cubic dysprosium oxide (Dy2O3) in Ia-3, silicon on the dysprosium site, at the 24d position, 6 × O at ⟨d⟩ = 2.28 Å, dopant-favourable limit of the growth conditions (Δμ_Si = 0 eV, Δμ_Dy = -2.05 eV, zero = pure element) by r2SCAN with HSE06 band edges (remark: the guest's 4f shell is frozen; not checked against measurements) => formation energy (charge +1, Fermi level at VBM) -1.75 eV, formation energy for EF in the middle of the band gap 0.98 eV
zinc-blende AlAs in F-43m, Pd on Al's site, in the growth that favours it most, with chemical potentials relative to the elements of -0.75 eV for Pd and -1.11 eV for Al by r2SCAN with HSE06 band edges (remark: not checked against measurements) => formation energy (charge +1, Fermi level at VBM) 1.82 eV, formation energy (charge 0, Fermi level at VBM) 2.43 eV, formation energy (charge -1, Fermi level at VBM) 3.38 eV, formation energy (charge -2, Fermi level at VBM) 5.20 eV, formation energy for EF in the middle of the band gap 2.33 eV
tetragonal HfO2, lanthanum-for-hafnium substitution (La_{Hf}), at the chemical-potential limit giving the lowest formation energy, Δμ(La) = -8.22 eV, Δμ(Hf) = -9.07 eV (elemental references) by r2SCAN with HSE06 band edges (remark: not checked against measurements) => formation energy (charge -1, Fermi level at VBM) 3.83 eV, formation energy (charge -2, Fermi level at VBM) 9.56 eV, formation energy for EF in the middle of the band gap 0.65 eV
romarchite (SnO), potassium-for-tin substitution (K_{Sn}), at the chemical-potential limit giving the lowest formation energy, Δμ(K) = -1.5 eV, Δμ(Sn) = 0 eV (elemental references) by r2SCAN+rVV10 with HSE06 band edges (remark: an unsure finite-size correction; not converged with the cell's size; not checked against measurements) => formation energy (charge -1, Fermi level at VBM) 0.62 eV, formation energy for EF in the middle of the band gap 0.48 eV